| Crystal | Symmetry | Functional | Energy separation between the valence-band maximum and the split-off band in r2SCAN [eV] | Valence-band-edge spin splitting calculated with r²SCAN [meV] | r2SCAN k-linear spin-splitting coefficient at the VBM [eV Å] | Rashba character of the spin texture around the valence band maximum in r²SCAN [%] | Spin splitting at the bottom of the conduction band with the r2SCAN meta-GGA [meV] |
|---|---|---|---|---|---|---|---|
| Zn2CdMgTe4 | I-42m, No. 121 | r²SCAN with spin-orbit coupling | 0.843 | 0.000 | 0.01 | 0.00 | 0.000 |